{"formula": "diamond-cubic Ge", "sg": "Fd-3m", "case": "Co on Ge's site, at the measured lattice, charge -1, spin 1, about C3v symmetry, nucleus: Ge with 1 Co at 2.39 Å and 3 Ge at 2.44 to 2.46 Å, 2.39 Å from the atom with the most spin", "xc": "r2SCAN on HSE06 geometries", "remark": "sensitive to the k-mesh; rough, as it's sensitive to the k-mesh; the isotropic part lacks core polarization", "isotropic ⁷³Ge hyperfine constant [MHz]": 5.45, "⁷³Ge dipolar hyperfine constant T (A∥ = a_iso + 2T) [MHz]": 2.97}